1. O vacancy with added 2 H near the interface of SiO2 on the polar faces of 4H-SiC, a-SiO2, 0.9 Å from interface 1 with the Si-terminated (0001) face of 4H-SiC: HISS (remark: one site in one model; one charge is only metastable; the passivant doesn't stay bonded at the defect; the same calculation in HSE06 missed its lab check) +4/+2 CTL referenced to the 4H-SiC VBM -0.20 eV, +3/+2 CTL referenced to the 4H-SiC VBM -1.03 eV
2. an O vacancy near the interface of Al2O3 on 4H-SiC(0001), 2.9 Å into the amorphous Al2O3 from interface 1, the Si face, (0001), of 4H-SiC against Al2O3, at a site bonded to 3 Al: TASK (remark: one site in one model; includes a wider rearrangement of the stack; not converged with the cell's size; a lower structure may be missing; the same calculation in HSE06 missed its lab check) +2/0 CTL referenced to the 4H-SiC VBM 1.25 eV